Calculated properties

Calculations on As1 C2 Se1 Ti4 (P-6m2) with PET-MAD-S 1.6 (machine-learned potential) yield an elastic constant C44 of 147.1 GPa, a Poisson's ratio (Hill average) of 0.177, a longitudinal speed of sound in a polycrystal of 7.348 km/s, a transverse speed of sound in a polycrystal of 4.603 km/s and an elastic Debye temperature of 635.9 K.

Calculations on C2 K1 S2 (I4/mmm) with optB88-vdW yield a hole mass (harmonic mean over directions) of 1.188 m_e, a shear modulus (Hill average) of 7.43 GPa, a Young's modulus (Hill average) of 18.86 GPa, a Poisson's ratio (Hill average) of 0.269 and a longitudinal speed of sound in a polycrystal of 3.616 km/s.

With HSE06, we obtain for As2 In5 Sb3 (R-3m) a volume of 25.9 Å³ per atom.

Calculations on Al2 Cd2 Te6 Zn1 (P1) with SG4 yield a mean electron mass of 0.15 electron masses.

Calculations on Al3 La2 Pt1 (R-3m) with optB88-vdW yield a volume of 21.7 Å³ per atom.

With r²SCAN+SOC, we obtain for Be1 Cu1 Ga1 Te3 (Cm) a hole mass (harmonic mean over directions) of 0.221 m_e.

Calculations on FePt2Rh (I-4m2) (at 4 GPa) with SevenNet-l3i5 (machine-learned potential) (remark: without LO-TO splitting) yield a top optical phonon of 165 cm⁻¹.

Calculations on Ru1 Si2 (I4/mcm) with PBEsol (remark: without LO-TO splitting) yield a top optical phonon of 422 cm⁻¹.